First-principles data

crystal & case & method & remark & result \\
\hline
gallium zinc oxide (amorphous, 1 Ga per 2 Zn) & O atom (bonded to 3 Ga and 1 Zn; to 3 Ga without the defect; 2.90 Å from the defect) at an O vacancy holding one H (charge +1; as H on metal; the missing O was bonded to 1 Ga and 2 Zn; nearest metals Ga at 1.7 Å, Zn at 2.0 Å, Zn at 2.1 Å, Ga at 3.0 Å and Zn at 3.4 Å) & HSE06 on r2SCAN geometries & such values missed their lab check; a learned potential made the glass & quadrupole coupling C_Q of ¹⁷O 2.67 MHz \\
In-Ga-Zn oxide (amorphous, 10:1:1 metal atomic ratio) & O atom (bonded to 3 In; to 4 In without the defect; 3.59 Å from the defect) at an O vacancy with one H 2.5 Å away (charge -1; as H on metal; the missing O was bonded to 3 In and 1 Ga; the metals nearest to the vacant site are Ga at 1.6 Å, In at 2.1 Å, In at 2.2 Å, In at 2.4 Å and In at 3.6 Å) & HSE06 on r2SCAN geometries & such values missed their lab check; a learned potential made the glass; the structure isn't a minimum in HSE06; metals trap two of the electrons, and in HSE06 such forms are almost never as stable as charge +1; the sign means little, as η is near 1 & quadrupole coupling C_Q of ¹⁷O -1.15 MHz \\
indium zinc oxide (amorphous, 1 In per 1 Zn) & O atom (bonded to 2 In and 2 Zn at 1.97 to 2.24 Å), pristine, quenched model 7 & LAK on r2SCAN geometries & such values missed their lab check; a learned potential made the glass & quadrupole coupling C_Q of ¹⁷O -1.96 MHz \\
amorphous Ga-Zn oxide (Ga:Zn = 2:1) & O atom (bonded to 2 Ga and 2 Zn; 3.15 Å from the defect) at interstitial H (charge +1; as a hydroxyl; nearest metals Zn at 2.4 Å, Ga at 2.5 Å, Ga at 2.8 Å, Ga at 2.8 Å and Ga at 2.9 Å) & DFT (r2SCAN) & such values missed their lab check; a learned potential made the glass; includes a lasting rearrangement of the glass; the sign means little, as η is near 1 & quadrupole coupling C_Q of ¹⁷O 4.00 MHz; field-gradient asymmetry η 0.91 \\
amorphous In-Ga oxide (In:Ga = 2:1) & O atom (bonded to 1 In and 2 Ga; 2.79 Å from the defect) at an O vacancy with one H 2.8 Å away (charge -1; as H on metal; the missing O was bonded to 2 In and 2 Ga; the metals nearest to the vacant site are In at 1.8 Å, Ga at 1.9 Å, In at 2.2 Å, Ga at 2.5 Å and Ga at 3.6 Å) & DFT (r2SCAN) & such values missed their lab check; a learned potential made the glass; metals trap two of the electrons, and in HSE06 such forms are almost never as stable as charge +1; includes a lasting rearrangement of the glass & quadrupole coupling C_Q of ¹⁷O 4.50 MHz; field-gradient asymmetry η 0.55 \\
gallium zinc oxide (amorphous, 5 Ga per 1 Zn) & O atom (bonded to 2 Ga and 2 Zn at 1.86 to 2.16 Å), pristine, quenched model 8 & LAK on r2SCAN geometries & such values missed their lab check; a learned potential made the glass & quadrupole coupling C_Q of ¹⁷O 2.40 MHz \\
amorphous Ga-Zn oxide (Ga:Zn = 1:5) & O atom (bonded to 1 Ga and 3 Zn; 2.64 Å from the defect) at an O vacancy (charge +2; the missing O was bonded to 4 Zn; nearest metals Zn at 2.1 Å, Zn at 2.4 Å, Zn at 2.5 Å, Zn at 2.5 Å and Zn at 3.0 Å) & HSE06 on r2SCAN geometries & such values missed their lab check; a learned potential made the glass & quadrupole coupling C_Q of ¹⁷O -0.72 MHz \\
indium gallium oxide (amorphous, 1 In per 2 Ga) & O atom (bonded to 1 In and 2 Ga; 3.22 Å from the defect) at an O vacancy (charge +2; the missing O was bonded to 1 In and 2 Ga; nearest metals In at 2.1 Å, Ga at 2.2 Å, Ga at 2.4 Å, Ga at 3.0 Å and Ga at 3.7 Å) & HSE06 on r2SCAN geometries & such values missed their lab check; a learned potential made the glass; includes a lasting rearrangement of the glass & quadrupole coupling C_Q of ¹⁷O 4.75 MHz \\
In-Ga-Zn oxide (amorphous, 1:2:1 metal atomic ratio) & O atom (bonded to 2 In and 1 Ga; 2.58 Å from the defect) at interstitial H (charge -1; as H on metal; nearest metals Ga at 1.6 Å, Ga at 1.8 Å, Ga at 2.8 Å, In at 3.0 Å and Ga at 3.2 Å) & DFT (r2SCAN) & such values missed their lab check; a learned potential made the glass; usually not the lowest form at this charge & quadrupole coupling C_Q of ¹⁷O 4.83 MHz; field-gradient asymmetry η 0.55 \\
amorphous In-Zn oxide (In:Zn = 1:2) & O atom (bonded to 1 In and 2 Zn; to 1 In and 3 Zn without the defect; 2.16 Å from the defect) at an O vacancy holding one H (charge +1; as H on metal; the missing O was bonded to 1 In and 3 Zn; nearest metals Zn at 1.9 Å, Zn at 1.9 Å, In at 2.4 Å, Zn at 2.8 Å and In at 3.0 Å) & HSE06 on r2SCAN geometries & such values missed their lab check; a learned potential made the glass; includes a lasting rearrangement of the glass & quadrupole coupling C_Q of ¹⁷O 4.00 MHz \\
In-Ga-Zn oxide (amorphous, 2:1:3 metal atomic ratio) & O atom (bonded to 1 In, 1 Ga and 1 Zn; 3.33 Å from the defect) at interstitial H (charge -1; as H on metal; nearest metals In at 1.9 Å, In at 2.0 Å, In at 3.0 Å, Zn at 3.5 Å and Zn at 3.6 Å) & HSE06 on r2SCAN geometries & such values missed their lab check; a learned potential made the glass; usually not the lowest form at this charge; includes a lasting rearrangement of the glass & quadrupole coupling C_Q of ¹⁷O 3.55 MHz \\
indium gallium oxide (amorphous, 1 In per 5 Ga) & O atom (bonded to 2 Ga; 3.90 Å from the defect) at an O vacancy holding one H (charge +1; as H on metal; the missing O was bonded to 4 Ga; nearest metals Ga at 1.9 Å, Ga at 2.1 Å, Ga at 2.5 Å, Ga at 2.7 Å and Ga at 3.0 Å) & HSE06 on r2SCAN geometries & such values missed their lab check; a learned potential made the glass; the structure isn't a minimum in HSE06; includes a lasting rearrangement of the glass & quadrupole coupling C_Q of ¹⁷O 5.42 MHz \\
indium gallium oxide (amorphous, 1 In per 1 Ga) & O atom (bonded to 2 In and 2 Ga; 2.84 Å from the defect) at an O vacancy with one H 3.4 Å away (charge -1; as H on metal; the missing O was bonded to 3 In and 1 Ga; the metals nearest to the vacant site are In at 1.5 Å, In at 2.0 Å, Ga at 2.2 Å, In at 3.3 Å and Ga at 3.6 Å) & LAK on r2SCAN geometries & such values missed their lab check; a learned potential made the glass; metals trap two of the electrons, and in HSE06 such forms are almost never as stable as charge +1 & quadrupole coupling C_Q of ¹⁷O -2.21 MHz \\
amorphous Ga-Zn oxide (Ga:Zn = 1:1) & O atom (bonded to 2 Ga and 1 Zn; 3.67 Å from the defect) at an O vacancy (charge +2; the missing O was bonded to 2 Ga and 1 Zn; nearest metals Zn at 2.0 Å, Ga at 2.2 Å, Ga at 2.9 Å, Zn at 3.3 Å and Ga at 3.5 Å) & HSE06 on r2SCAN geometries & such values missed their lab check; a learned potential made the glass & quadrupole coupling C_Q of ¹⁷O -5.07 MHz \\
indium zinc oxide (amorphous, 1 In per 3 Zn) & O atom (bonded to 1 In and 3 Zn; to 1 In and 4 Zn without the defect; 3.06 Å from the defect) at an O vacancy holding two H (charge +2; as one H on metal and a hydroxyl; the missing O was bonded to 1 In and 3 Zn; nearest metals In at 1.9 Å, Zn at 2.2 Å, Zn at 2.2 Å, Zn at 2.3 Å and In at 3.3 Å) & LAK on r2SCAN geometries & such values missed their lab check; a learned potential made the glass & quadrupole coupling C_Q of ¹⁷O 2.80 MHz \\
In-Ga-Zn oxide (amorphous, 3:2:1 metal atomic ratio) & O atom (bonded to 1 In, 1 Ga and 1 Zn; 2.78 Å from the defect) at an O vacancy (charge +2; the missing O was bonded to 1 Ga and 3 Zn; nearest metals Zn at 2.4 Å, Zn at 2.5 Å, Zn at 2.6 Å, Ga at 2.7 Å and In at 3.1 Å) & DFT (r2SCAN) & such values missed their lab check; a learned potential made the glass & quadrupole coupling C_Q of ¹⁷O 3.11 MHz; field-gradient asymmetry η 0.53 \\
amorphous Ga2O3 & O atom (bonded to 2 Ga; to 3 Ga without the defect; 1.61 Å from the defect) at interstitial H (charge -1; as a hydroxyl; nearest metals Ga at 2.4 Å, Ga at 2.5 Å, Ga at 2.7 Å, Ga at 3.3 Å and Ga at 3.3 Å) & DFT (r2SCAN) & such values missed their lab check; a learned potential made the glass; metals trap two of the electrons; includes a lasting rearrangement of the glass & quadrupole coupling C_Q of ¹⁷O 4.81 MHz; field-gradient asymmetry η 0.84 \\
amorphous In-Zn oxide (In:Zn = 1:5) & O atom (bonded to 4 Zn; 2.93 Å from the defect) at an O vacancy holding one H (charge +1; as H on metal; the missing O was bonded to 4 Zn; nearest metals Zn at 1.9 Å, Zn at 2.0 Å, Zn at 2.1 Å, Zn at 2.1 Å and Zn at 3.5 Å) & DFT (r2SCAN) & such values missed their lab check; a learned potential made the glass & quadrupole coupling C_Q of ¹⁷O 1.17 MHz; field-gradient asymmetry η 0.71 \\
In-Ga-Zn oxide (amorphous, 3:1:1 metal atomic ratio) & O atom (bonded to 1 In and 2 Ga; 3.37 Å from the defect) at an O vacancy holding two H (charge 0; as two H on metals; the missing O was bonded to 1 In and 2 Ga; nearest metals Ga at 2.0 Å, Ga at 2.2 Å, In at 2.7 Å, In at 3.4 Å and In at 3.6 Å) & DFT (r2SCAN) & such values missed their lab check; a learned potential made the glass & quadrupole coupling C_Q of ¹⁷O 4.68 MHz; field-gradient asymmetry η 0.66 \\
amorphous In-Ga-Zn oxide (In:Ga:Zn = 2:1:2) & O atom (bonded to 1 In, 1 Ga and 1 Zn; 3.30 Å from the defect) at interstitial H (charge +1; as a hydroxyl; nearest metals In at 2.6 Å, Zn at 2.7 Å, In at 2.7 Å, Ga at 2.7 Å and In at 3.0 Å) & LAK on r2SCAN geometries & such values missed their lab check; a learned potential made the glass & quadrupole coupling C_Q of ¹⁷O 4.96 MHz \\
amorphous In-Ga-Zn oxide (In:Ga:Zn = 1:4:1) & O atom (bonded to 1 In and 2 Ga; 2.69 Å from the defect) at an O vacancy holding one H (charge -1; as H on metal; the missing O was bonded to 3 Ga and 1 Zn; nearest metals Ga at 1.5 Å, Ga at 1.8 Å, Zn at 2.2 Å, Ga at 2.4 Å and Zn at 3.4 Å) & HSE06 on r2SCAN geometries & such values missed their lab check; a learned potential made the glass; it may ionize in a larger cell; metals trap two of the electrons, and in HSE06 such forms are almost never as stable as charge +1 & quadrupole coupling C_Q of ¹⁷O 3.94 MHz \\
amorphous In-Zn oxide (In:Zn = 5:1) & O atom (bonded to 2 In and 1 Zn; 3.52 Å from the defect) at an O vacancy (charge +2; the missing O was bonded to 3 In and 1 Zn; nearest metals Zn at 1.3 Å, In at 2.3 Å, In at 2.4 Å, In at 2.9 Å and Zn at 3.2 Å) & HSE06 on r2SCAN geometries & such values missed their lab check; a learned potential made the glass; includes a lasting rearrangement of the glass & quadrupole coupling C_Q of ¹⁷O -4.69 MHz \\
indium gallium oxide (amorphous, 3 In per 1 Ga) & O atom (bonded to 1 In and 2 Ga at 1.83 to 2.16 Å), pristine, quenched model 7 & r2SCAN with semicore states & such values missed their lab check; a learned potential made the glass & quadrupole coupling C_Q of ¹⁷O -4.18 MHz \\
In-Ga-Zn oxide (amorphous, 4:1:1 metal atomic ratio) & O atom (bonded to 3 In and 1 Ga; 2.88 Å from the defect) at interstitial H (charge -1; as H on metal; nearest metals Zn at 1.6 Å, In at 1.9 Å, Ga at 2.8 Å, In at 2.9 Å and Ga at 3.0 Å) & DFT (r2SCAN) & such values missed their lab check; a learned potential made the glass; usually not the lowest form at this charge; includes a lasting rearrangement of the glass & quadrupole coupling C_Q of ¹⁷O 3.59 MHz; field-gradient asymmetry η 0.47 \\